DFT results

non-crystalline InGaZnO₄, O atom (bonded to 1 Ga and 3 Zn; 2.89 Å from the defect) at an O vacancy holding two H (charge +2; as one H on metal and a hydroxyl; the missing O was bonded to 3 In and 1 Ga; nearest metals In at 2.1 Å, In at 2.2 Å, Ga at 2.3 Å, In at 2.4 Å and Ga at 3.4 Å) by r2SCAN (remark: such values missed their lab check; a learned potential made the glass; the sign means little, as η is near 1) -> nuclear quadrupole coupling constant C_Q of ¹⁷O 4.04 MHz, EFG asymmetry parameter η 0.90
TiI₄* dissociation to TiI₃* + I* over Ti-precovered (17.6 nm⁻²), Si-terminated C54-TiSi₂(111), A = 1.36 nm² by harmonic transition-state theory on RPBE//rev-vdW-DF2 (remark: may be too fast, as any rise to the separated fragments isn't counted) -> log10 γ at 300 °C, γ = reaction probability per gas-surface collision 0.0
Sn(NMe2)4 adsorbed on Ge(100)-(2×1), with one Cl on each dimer atom, coverage 0.78 per nm², reacted: split into SnC6H18N3Cl (with Cl from the surface, unbound) and C2H6N (on Ge), 1 Sn-N bond opened by HSE06-D3//r²SCAN+rVV10 (remark: not checked against measurements; other products may be lower) -> adsorption energy of the reacted state relative to the gas-phase molecule (negative if exothermic) -1.23 eV
0.25 ML O(hcp)/Ru(0001) in the (2×2) phase, reaction aniline → C6H7N* (in which its C bonds to the surface's O), supercell area of 1.01 nm² by optB88-vdW//r²SCAN+rVV10 (remark: not checked against measurements) -> adsorbed-product state energy with respect to the isolated reactants (with annealing of the surface) -1.31 eV
a 4-atom Cu cluster on β-Si3N4(0001) with 6.0 Si-H and 6.0 NH per nm², lowest form found, unreacted with the surface by PBEsol (remark: the same calculation in r2SCAN+rVV10 missed its lab check; rests on an intact structure that is metastable against reacting with the surface) -> energy gain per atom on clustering of isolated adatoms (positive if clustering is favorable) 1.31 eV, energy to remove one atom from the cluster as an isolated adatom 2.07 eV, ΔE per atom relative to bulk metal 1.83 eV, mean adsorption energy per atom relative to free atoms (positive = exothermic) 2.25 eV, dissociation energy into adsorbed 2-atom and 2-atom clusters 0.90 eV
gas-phase reaction Zr(NCO)(OMe)3 → Zr(OMe)3 + NCO by a collision-limit estimate on ωB97M(2)//PBE0-D3(BJ) (remark: not checked against measurements) -> log10 of an upper bound on the high-pressure rate constant in s⁻¹ at 200 °C -36.7, log10 of an upper bound on the high-pressure rate constant in s⁻¹ at 300 °C -26.8, log10 of an upper bound on the high-pressure rate constant in s⁻¹ at 400 °C -19.9
hydroxylated (101) face of α-cristobalite SiO₂ with 4.9 OH nm⁻² present as single silanols, band of the skeletal bend at CH bonded to two C (the lower in wavenumber of 2 such; one mode per cell) at the reacting site after the step O-H* + SiPh(OMe)3 → O-SiPh(OMe)2* + MeOH, simulation cell of 1.6 nm² by rev-vdW-DF2 (remark: not checked against measurements; the product may have lower forms) -> surface-normal component of the infrared intensity per cell 0.1 km/mol
hydroxylated β-Ga₂O₃(010) (5.8 terminal and 5.8 bridging OH/nm²) after adsorption of 4.4 HF/nm², reaction HF(g) → HF(surface, split or whole), cell area 1.37 nm² by rev-vdW-DF2//r²SCAN+rVV10 (remark: not checked against measurements) -> average reaction energy from zero to this coverage -1.16 eV, interval-averaged reaction energy (coverage from 2.9/nm² to the current coverage) -1.21 eV
the reaction SiCl3N(C(CH3)(NCH3))(CH3)* → SiCl2N(C(CH3)(NCH3))(CH3)* + Cl* on Si-terminated NiSi2(111) by harmonic transition-state theory on rev-vdW-DF2 (remark: this method missed its lab check on barriers; the saddle is mainly another motion than the bond's breaking) -> log10 k_b (s⁻¹ per site, unit coverages) at 300 °C -0.6, log10 γ at 300 °C, γ = reaction probability per gas-surface collision -4.8
amorphous In-Ga-Zn oxide (In:Ga:Zn = 1:3:2), Ga atom (with a share of the trapped electrons; neighbours O at 1.83, 1.90 and 1.99 Å; nearest metal In at 2.57 Å; 2.92 Å from the defect) at interstitial H (charge -1; as a hydroxyl; nearest metals Zn at 2.4 Å, Zn at 2.5 Å, Zn at 2.8 Å, In at 2.9 Å and Ga at 2.9 Å) by LAK on r²SCAN geometries (remark: such values missed their lab check; a learned potential made the glass; metals trap two of the electrons, and in HSE06 such forms are almost never as stable as charge +1; the sign means little, as η is near 1) -> ⁷¹Ga C_Q -24.4 MHz, EFG asymmetry parameter η 0.97
gas-phase dissociative electron attachment e⁻ + SiMe3(NHtBu) → SiMe2(NHtBu) + CH3⁻ by ωB97M-V//ωB97X-D3(BJ) (remark: not checked against measurements) -> thermochemical threshold at 0 K 3.92 eV
p(2×2)-O/Ir(111) (0.25 ML, fcc hollow), surface Ir atom (bonded to H and 9 Ir, and to Si of the adsorbate; 1.1 Å below the adsorbate-free surface's top heavy atom) beside reacted SiH4 (split into SiH2 (on Ir and O) and 2 × H (on Ir)), θ = 0.98 nm⁻² by PBEsol ΔSCF on r²SCAN+rVV10 geometries (remark: its lab check passed, but had no case like this; other products may be lower) -> binding energy of the Ir 4f7/2 photoemission line (zero at the Fermi level, calibrated using one measured line) 60.67 eV, Ir 4f7/2 CLS relative to the substrate component -0.14 eV